GW (G₀W₀@PBE) run on InB₃N₄ (space group No. 215) finished: calculated E_g^dir = 4.558 eV